Simulation summary

compound & space group & system & theory & r²SCAN adsorption energy E$_{ads}$ of molecularly adsorbed H$_{2}$ [eV] \\
\hline
(0001)-oriented Zr$_{2}$InC MAX phase surface & - & - & r2SCAN meta-GGA & -0.23 \\
Zr5Sb3N & P63/mcm & (11-22) surface & r2SCAN meta-GGA & -0.45 \\